DFT results

formula	space group	system	method	heat of solution of niobium on the titanium sublattice [eV]	heat of solution of niobium on the titanium sublattice at the solubility limit [eV]	volume change per Nb atom substituting for Ti [Å^3]
Ti₂GeSi₃	Pmmn, No. 59	niobium dissolved at low concentration	r²SCAN	-1.16	0.34	1.9